Calculated properties

| crystal | space group | case | method | remark | result |
|---|---|---|---|---|---|
| rutile titanium(IV) oxide | - | Ni_{Ti}, charge +2, spin 1, about Cs symmetry, nucleus: O with 1 Ni at 1.85 Å and 2 Ti at 1.95 to 1.98 Å, 2.79 Å from the atom with the most spin, mean of 2 alike | hybrid DFT (HSE06) | a lower, rearranged state exists; the ground state is unsure | Np↑ − Np↓ in the atom's PAW sphere -0.013 electrons |
| alpha-quartz GeO2 | P3121 | F on O's site next to Si on Ge's site, charge 0, spin 1/2, about C1 symmetry, nucleus: O with 2 Ge at 1.74 to 1.78 Å, 1.78 Å from the atom with the most spin | hybrid DFT (HSE06) | this charge is never the stable one | oxygen-17 hyperfine interaction tensor eigenvalue closest to zero -39.1 MHz; ¹⁷O A-tensor eigenvalue of intermediate magnitude -40.6 MHz; largest-magnitude principal value of the ¹⁷O hyperfine tensor -104 MHz; core-polarisation term of the isotropic ¹⁷O HFCC 17.1 MHz |
| t-ZrO₂ (101) slab in vacuum (P42/nmc, 6 cation layers) | - | indexed on a 3.6 × 3.6 × 5.2 Å cell, with 2 H2O taken up on each face, doped with 1 Ti for Zr per 45 Å² cell, dopants in the outermost cation layer | LDA on r2SCAN+rVV10 geometries | the same calculation in r2SCAN+rVV10 missed its lab check | E_seg (vs. middle of the film, negative = favorable) -0.555 eV per Ti |
| transition state of the gas-phase protolysis MnCp2 + CH3OH → Mn(CH3O)Cp + CpH | - | sextet path | ωB97X-D3(BJ) | - | absolute value of the imaginary frequency 959 cm^-1; total Hirshfeld charge of the reactant 1 fragment 0.11 e; excess of spin-up over spin-down electrons on the first reactant's atoms 4.89 |
| AlN in the flat-layer P6_3/mmc-type hexagonal structure (planarity imposed), with Ca on 8.33% and Hf on 8.33% of cation sites | - | lattice-matched in plane to wurtzite (0001), biaxially strained by -1%, one SQS supercell (Al₄₀Ca₄Hf₄N₄₈) | DFT (PBEsol) | not checked against measurements | a lattice parameter 3.178 angstrom; unit-cell parameter c 4.582 angstrom |
| gaseous GeH3(OSiMe3) | - | name: (trimethylsiloxy)germane | G0W0@ωB97X-D3(BJ)//ωB97X-D3(BJ) | not checked against measurements | EB of occupied level 12 (numbered from the HOMO, degenerate levels grouped) 22.1 eV; EB of occupied level 13 (numbered from the HOMO, degenerate levels grouped) 22.9 eV; EB of occupied level 14 (numbered from the HOMO, degenerate levels grouped) 29.6 eV |
| ZrO₂(1̄11) (monoclinic, hydroxylated, bridging OH at 4.5 nm⁻²) | - | N atom (bonded to 2 C and Si, and to Zr of the surface) of intact adsorbed SiH2(NEt2)2, θ = 0.75 nm⁻² | HSE06 ΔSCF on r2SCAN+rVV10 geometries | its lab check passed, but had no case like this; a bond of the surface opens | EB(N 1s) (adsorbate-free surface E_vac = 0, calibrated to one experimental line) 403.17 eV |
| single Zn atom adsorbed on Mo(100) | - | - | r2SCAN+rVV10 | this method missed its lab check on barriers; the slab's magnetism may be an artefact | adatom migration barrier for hopping in the most favourable direction 0.770 eV; hopping diffusion barrier along the second easiest direction 0.895 eV; barrier for replacement of a surface-layer atom by the adatom (exchange process) 1.431 eV |
| aqueous-phase scission of the yttrium–oxygen bond in YCl₂(H₂O)-OY(OH)₂(H₂O) (a molecular model for Y₂O₃) by HF | - | 3 extra explicit H2O, [etchant] = 1 M, incoming ligand coordinates to the metal first | ωB97M-V/SMD//B3LYP-D4 | this method missed its lab check; the change with temperature is unreliable; another path, with a much lower barrier, may be taken instead; the metal has fewer neighbors than in many solids, so may react far more easily than its film; the metal may hold too few waters; ωB97M-V's barriers on metals are below measured ones; forms with a further bridge, which can be much lower, were left out | Gibbs free energy of activation ΔG‡ at 80 °C for the greatest climb from the reactants or any previously reached minimum 56.1 kJ/mol; log10 k (Eyring, per bond, k in s⁻¹, 80 °C, 1 M etchant) 4.6 |
| rhodium aluminide | Pm3̄m | vacancy-assisted Mg migration, occupying the Al lattice site, associated with a missing Al atom | PBEsol on r2SCAN geometries | not checked against measurements; activation energies built on it missed their lab check | migration barrier in all three dimensions 2.13 eV; highest saddle-point energy for solute jumps, relative to the most stable solute–vacancy pair 2.12 eV |
| third intermediate in the aqueous cleavage of the Si-N bond of Si(NH2)2(OH)-NH2 (a cluster model of silicon nitride) by F⁻ | - | 3 further explicit waters, etchant at 1 mol/L, associative path; at this point: adduct | B3LYP-D4/C-PCM | - | Si-N bond distance (bond to the leaving group) 1.754 angstrom; length of the new Si-F bond 1.722 angstrom; angle between the newly bound group and the leaving group at the reaction center 91 deg |
| Si(100)-(2×1), with one OH and one H on each dimer, and every OH on the same side of the row | - | Hf atom (in a molecule with no bond to the surface; bonded to 3 N and 5 C) of intact adsorbed HfCp(NMe2)3, coverage 0.85 per nm² | r2SCAN ΔSCF on r2SCAN+rVV10 geometries | not checked against measurements; the surface is metastable, as it has a lower form; less sure for a transition metal in a compound | binding-energy shift of the Hf 4f7/2 photoemission line relative to the Hf site bonded to 3 N and 5 C in the gas-phase HfCp(NMe2)3 precursor 0.05 eV; initial-state part of the Hf 4f7/2 shift (relative to Hf bonded to 3 N and 5 C in gaseous HfCp(NMe2)3) 1.03 eV; final-state (screening) part of the Hf 4f7/2 shift (relative to Hf bonded to 3 N and 5 C in gaseous HfCp(NMe2)3) -0.98 eV |